First-principles data

Crystal  Symmetry  Functional  Result
NiAs-type PtBi  P63/mmc  r2SCAN with the RPA's correction  average vacancy-set energy with RPA correction 1.36 eV
monoclinic Be₂GaAl₃O₈  P2₁/c  DFT-r2SCAN  ΔEf -2.99 eV per atom